Simulation summary

Formula, System, Theory, Remark, Result
a free-standing (011) film of 8 cation layers cut from polar orthorhombic (Pca21) ZrO2, "polar axis c, with 1 × (O replaced by N on the positive face and O replaced by F on the negative face) per 38 Å² cell", HSE06 on r2SCAN+rVV10 geometries, "not checked against measurements; rough, as the bare film leaves this phase", "energy change from the bare film (per pair of charges put on the faces, taking up HF and NH3 and giving off H2O, negative if favorable) 1.983 eV"
(111) slab in vacuum with 5 cation layers cleaved from bulk cubic HfO2 (space group P-43m), 1 HF adsorbed on each surface per 44 Å² cell, r2SCAN on r2SCAN+rVV10 geometries, "not checked against measurements; the film left that phase as it relaxed, and what it became depends on the search; the bare film was held to its symmetry", "energy change from the bare film (per HF taken up, negative if favorable) -2.512 eV"
free-standing (101) slab of polar orthorhombic (Pca21) Hf0.5Zr0.5O2 with 8 cation layers, "polar along c, Hf and Zr ordered in alternate layers, after adsorption of 1 H2O on each face of the 37 Å² cell", PBEsol on r2SCAN+rVV10 geometries, the same calculation in r2SCAN+rVV10 missed its lab check; includes the effect of the field from its faces' net charge; it may have no barrier to the lower form; only metastable, "energy change from the bare film (per H2O taken up, negative if favorable) -2.212 eV"